Compound & Case & Method & Remark & Dopant or impurity segregation energy, bulk Mo substitutional site as zero (negative if trapped) [eV] \\
\hline
Mo Σ7 (321)[-111] symmetric tilt GB (bcc) containing Mg & substituting for Mo 1.8 Å from the boundary plane, one solute atom per 0.93 nm² & DFT-r2SCAN & this method missed its lab check & -0.06 \\